First-principles data

According to transition-state theory on rev-vdW-DF2//r2SCAN+rVV10, HfCl4 adsorbed on a full inhibitor layer of benzenethiol (bound by PhSH → C6H5S* + ½ H2; 2.0 per nm²) on bare W(110) surface (at a gas pressure of 10 Pa, in a 1.48 nm² simulation cell) (remark: not checked against measurements; with estimated vibrations) has a log10 of the equilibrium fractional coverage by the intact molecule, ignoring reactions (250 °C) of -8.6.
According to transition-state theory on HSE06-D3(BJ)//r2SCAN+rVV10, MoO2Cl2 adsorbed on a full inhibitor layer of aniline (bound by aniline + OH* → C6H6N* + H2O; 3.3 per nm²), less one molecule per cell, on OH-terminated hexagonal La2O3(0001) at a coverage of 10.0 OH nm⁻² (at a gas pressure of 10 Pa, in a 1.20 nm² simulation cell) (remark: not checked against measurements; the slab has a lower form; the surface has many forms, and lower ones may exist; with estimated vibrations) has a log10 of the equilibrium fractional coverage by the intact molecule, ignoring reactions (400 °C) of -2.3.
According to transition-state theory on r2SCAN+rVV10, bis(cyclopentadienyl)ruthenium adsorbed on amorphous SiO2 with 4.1 × 10¹⁴ F atoms/cm² (at a gas pressure of 10 Pa, in a 1.45 nm² simulation cell) (remark: not checked against measurements; one patch of a glass that a learned potential made; the slab has a lower form) has a log10 of the equilibrium fractional coverage by the intact molecule, ignoring reactions (250 °C) of -7.1.
According to transition-state theory on r2SCAN+rVV10, tricarbonyl(trimethylenemethane)ruthenium adsorbed on a full inhibitor layer of aniline (bound by aniline → C6H6N* + H*; 2.7 per nm²), less one molecule per cell, on clean, unfunctionalized surface of amorphous Al2O3 (at a gas pressure of 10 Pa, in a 1.11 nm² simulation cell) (remark: not checked against measurements; one patch of a glass that a learned potential made; with estimated vibrations) has a log10 of the equilibrium fractional coverage by the intact molecule, ignoring reactions (250 °C) of -5.0.
At the transition-state theory on ωB97M-V//r2SCAN+rVV10 level, H2O adsorbed on a full inhibitor layer of octylphosphonic acid (bound by OctPO3H2 + OH* → PC8H17O3* + H* + H2O; 5.0 per nm²) on amorphous HfO2 with 6.7 OH per nm² (1.19 nm² cell, gas at 10 Pa) (remark: r2SCAN+rVV10 missed its lab check on layers' densities and losses; one patch of a glass that a learned potential made) shows a log10 of the equilibrium fractional coverage by the intact molecule, ignoring reactions (250 °C) of -10.1.
According to transition-state theory on rev-vdW-DF2//r2SCAN+rVV10, tetrakis(dimethylamido)hafnium adsorbed on Ru(0001)-(1×1)-H with H in fcc sites (at a gas pressure of 10 Pa, in a 1.01 nm² simulation cell) (remark: not checked against measurements; another reaction may be faster) has a log10 of the equilibrium fractional coverage by the intact molecule, ignoring reactions (250 °C) of -8.2.
According to transition-state theory on optB88-vdW//r2SCAN+rVV10, (cyclopentadienyl)tris(dimethylamido)hafnium adsorbed on bare Cu(100) surface (at a gas pressure of 10 Pa, in a 1.01 nm² simulation cell) (remark: not checked against measurements; crowded by its periodic images; the adsorbed molecule has a nearly broken bond) has a log10 of the equilibrium fractional coverage by the intact molecule, ignoring reactions (250 °C) of -2.5.
According to transition-state theory on optB88-vdW//r2SCAN+rVV10, H2 adsorbed on a full inhibitor layer of pivalic acid (bound by tBuCOOH → C5H9O2* + ½ H2; 3.9 per nm²) on bare TiN(100) (1.78 nm² cell, gas at 10 Pa) (remark: r2SCAN+rVV10 missed its lab check on layers' densities and losses; the reference surface relaxed to a lower form) has a log10 of the equilibrium fractional coverage by the intact molecule, ignoring reactions (250 °C) of -8.1.